First-principles data

ZnO (Pnma), (100) surface, 19.8 Å film / r²SCAN-L / electron affinity 4.69 eV [experiment: ZnO (P63mc): electron affinity = 4.3 eV (n-type)]
MgCd4O5 (I-4), (100) surface, 11.8 Å film / DFT-HSE06 / electron affinity 5.42 eV